| Formula | Symmetry | Functional | Result |
|---|---|---|---|
| orthorhombic francium palladium hydride FrPdH | Cmcm, orthorhombic | r2SCAN+rVV10 | me* along b 0.42 m_0; electron effective mass along a 0.48 m_0; electron mass parallel to the c-axis 1.7 m_0 |
| tetragonal Mg-Ti-Rh-Zn compound MgTiRhZn | P4mm, tetragonal | r²SCAN | worst-axis resistivity scaling figure of merit ρ0 × λ 18.8 ×10⁻¹⁶ Ω m² |
| triclinic C6H12N2O4Pd | P-1, triclinic | r2SCAN+rVV10 | mean atoms-in-molecules (AIM) charge on N -1.08 e; mean atoms-in-molecules (AIM) charge on H 0.19 e; mean atoms-in-molecules (AIM) charge on Pd 0.81 e; mean atoms-in-molecules (AIM) charge on C 0.67 e; mean atoms-in-molecules (AIM) charge on O -1.22 e |
| tetragonal Ca2Pd4Ge3Sb | P-4m2, tetragonal | r²SCAN | bare conduction-electron plasma energy Ep 4.80 eV; smallest principal value of unscreened ħω_p 2.61 eV; lowest bulk plasmon energy 12.66 eV; −Re(ε)/Im(ε) at a wavelength of 633 nm 0.87; total solar absorptance of an opaque surface 34 %; T_vis of a 10 nm film 41 % |